Formula  Space group  Case  Theory  Remark  Result
PtCuPO2  Cmc21  -  DFT-r2SCAN  -  shear modulus (Hill average) 43.63 GPa; Young's modulus (Hill average) 117.6 GPa; Poisson's ratio (Hill average) 0.347; longitudinal speed of sound in a polycrystal 4.827 km/s; transverse speed of sound in a polycrystal 2.335 km/s; elastic Debye temperature 329.4 K
C13H12N2O2  P-1  +2.4% biaxial strain in the (001) plane, other dimensions held  rVV10  doubtful  hole mass (harmonic mean over directions) 4.538 m_e